According to a mean-field microkinetic model on r²SCAN+rVV10//rev-vdW-DF2 (worse than guessing on published processes), Cu deposited on Cu(111) by thermal ALD, precursor Cu(hfac)(cod), co-reactant HCHO (doses: 10 Pa for 2 s then 100 Pa for 10 s, with 5 s purges, cod: 1,5-cyclooctadiene, hfac: hexafluoroacetylacetonate) (remark: this model missed its lab check; the precursor already loosens a ligand as it lands; the model has no sink for the precursor's carbon, so any that stays limits growth; self-limited growth, with solid C favoured; not yet steady; growth that counts as self-limited may still rise with the dose) has a net Cu atom uptake per ALD cycle at 200 °C of 0.30 atoms/nm².